Simulation summary

According to EAM (force field), TiWAl6 (C2/m) (remark: doubtful: it relaxed to a cell whose proportions differ from the given one's by over 8%) has a bulk modulus of 81 GPa.